With RPBE on rescaled r2SCAN geometries, we obtain for the substitutional-interstitial Al-O pair (Al on the Ru site) in Ru (space group No. 194) (96-site cell, d$_{pair}$ = 3.15 Å, 2 host neighbors in common, CN(O–Ru) = 4) (remark: not checked against measurements; may not be converged with the k-mesh) an E$_{bind}$ (> 0 attractive, < 0 repulsive) of 0.041 eV.